Q: What does DFT (PBEsol) give for a (110)-cut slab of Rb2MnCu2Te4 (thickness ≈ 8 Å, indices referred to the ordered cell) (remark: doubtful)?
A: The average DOS within approximately ±0.2 eV of the Fermi level is 0.251 states/eV per atom and the spin polarization near the Fermi level is 65.51 %.

Task: estimate the HSE06 hybrid DFT result for Zr3RhGa5(10-10) surface (P-62m) (17.2 Å thick layer).
Answer: average DOS within approximately ±0.2 eV of the Fermi level 0.234 states/eV per atom

Task: estimate the r2SCAN meta-GGA result for Pt5NiGeSi2(010) surface (Amm2) (11.5 Å thick layer).
Answer: average DOS within approximately ±0.2 eV of the Fermi level 0.245 states/eV per atom

Task: estimate the r2SCAN meta-GGA result for RuPtNi2Al4(110) surface (P4mm) (10.6 Å thick layer).
Answer: average DOS within approximately ±0.2 eV of the Fermi level 0.399 states/eV per atom

Task: estimate the DFT (PBEsol) result for a (10-10)-cut slab of SrMgGa4 (slab thickness of about 12 Å, indexed in the ordered cell, Ga atoms nearest the surface replaced with Pb) (remark: doubtful).
Answer: average DOS within approximately ±0.2 eV of the Fermi level 0.422 states/eV per atom

Task: estimate the PBEsol+SOC result for MgNi3(10-10) surface (P63/mmc) (8.9 Å thick layer).
Answer: average DOS within approximately ±0.2 eV of the Fermi level 1.109 states/eV per atom, maximum local spin moment 0.464 μ_B and maximum magnitude of the site-projected orbital moment 0.052 μ_B

Q: What does vdW-DF-C09 give for In2CoNiSb2 (R3m)?
A: The average DOS within approximately ±0.2 eV of the Fermi level is 0.388 states/eV per atom.

Task: estimate the SG4 result for Ca3NiIn3Ge2(10-10) surface (P-62m) (6.3 Å thick layer).
Answer: average DOS within approximately ±0.2 eV of the Fermi level 0.950 states/eV per atom

Q: What does r2SCAN meta-GGA give for Ti2PtAgAl2 (P-6m2)?
A: The average DOS within approximately ±0.2 eV of the Fermi level is 0.775 states/eV per atom.

Q: What does r2SCAN meta-GGA give for Ni2GeSi(010) surface (Pmc21) (5.6 Å thick layer)?
A: The average DOS within approximately ±0.2 eV of the Fermi level is 0.611 states/eV per atom.

Task: estimate the DFT (PBEsol) result for the (11-20) surface of Nb4AlC2P (P-6m2) (4.8 Å film).
Answer: average DOS within approximately ±0.2 eV of the Fermi level 0.630 states/eV per atom

Task: estimate the r2SCAN meta-GGA result for the (101) surface of Pt2AgZn2 (P4/mbm) (10.5 Å film).
Answer: average DOS within approximately ±0.2 eV of the Fermi level 0.313 states/eV per atom

Task: estimate the vdW-DF2 result for Ag2Cu3Al2(001) surface (C2/m) (20.8 Å thick layer).
Answer: average DOS within approximately ±0.2 eV of the Fermi level 0.281 states/eV per atom

Task: estimate the optB88-vdW result for the (010) surface of Sr2ZnGeN (P21/m) (9.4 Å film).
Answer: average DOS within approximately ±0.2 eV of the Fermi level 0.710 states/eV per atom

Q: What does r²SCAN-L give for ScHf2N3 (P-3m1)?
A: The average DOS within approximately ±0.2 eV of the Fermi level is 0.254 states/eV per atom.

Q: What does r2SCAN meta-GGA give for CaCu4Zn4(101) surface (I4/m) (15.1 Å thick layer)?
A: The average DOS within approximately ±0.2 eV of the Fermi level is 0.384 states/eV per atom.

Task: estimate the DFT (PBEsol) result for Ni7Ge2Si(100) surface (I4/mmm) (5.4 Å thick layer).
Answer: average DOS within approximately ±0.2 eV of the Fermi level 0.654 states/eV per atom

Task: estimate the AM05 result for ScAg4 (I4/m).
Answer: average DOS within approximately ±0.2 eV of the Fermi level 0.362 states/eV per atom

Q: What does r2SCAN meta-GGA give for Ru5Co2(11-20) surface (R-3m) (4.0 Å thick layer)?
A: The average DOS within approximately ±0.2 eV of the Fermi level is 1.167 states/eV per atom, the spin polarization near the Fermi level is -26.07 % and the maximum local spin moment is 2.030 μ_B.

Q: What does DFT (PBEsol) give for TbPo(110) surface (Fm-3m) (9.0 Å thick layer) (remark: doubtful)?
A: The average DOS within approximately ±0.2 eV of the Fermi level is 4.135 states/eV per atom.

Q: What does optB88-vdW give for PdZn3(100) surface (I4/mmm) (9.2 Å thick layer)?
A: The average DOS within approximately ±0.2 eV of the Fermi level is 0.308 states/eV per atom.

Q: What does BEEF-vdW give for MgTi2Ir2 (P4/mbm)?
A: The average DOS within approximately ±0.2 eV of the Fermi level is 0.725 states/eV per atom.

Q: What does DFT (PBEsol) give for SrNi2Ga2(100) surface (I4/mmm) (12.4 Å thick layer)?
A: The average DOS within approximately ±0.2 eV of the Fermi level is 0.639 states/eV per atom.

Q: What does r²SCAN+SOC give for the (11-20) surface of La3N2S (P-3m1) (7.6 Å film)?
A: The average DOS within approximately ±0.2 eV of the Fermi level is 0.491 states/eV per atom.